{"formula": "bixbyite In2O3", "sg": "Ia-3", "case": "Mg on In's site next to Zn on In's site, charge -1, spin 1/2, on the In site with 6 O at a mean 2.18 Å and the In site with 6 O at a mean 2.19 Å, about C1 symmetry", "xc": "DD-PBE0 on HSE06 geometries", "remark": "this charge is never the stable one", "total spin population on the In atoms [electrons]": -0.02, "total spin population on the Mg atoms [electrons]": -0.01, "total spin population on the O atoms [electrons]": 1.02, "total spin population on the Zn atoms [electrons]": 0.00}